Simulation summary

PBEsol run on Co1 Si2 in Fm-3m, cubic, randomly placed Si vacancies, 12.1 per 100 lattice sites, or 18% of the Si sites (remark: the lattice partly rebuilt itself on relaxing; a cell changed shape, which a film might not allow; not fully relaxed) finished: typical spacing from one cobalt atom to the closest other cobalt atom = 2.76 Å, typical nearest-neighbor distance from Co to Si = 2.23 Å, typical spacing from one silicon atom to the closest other silicon atom = 2.48 Å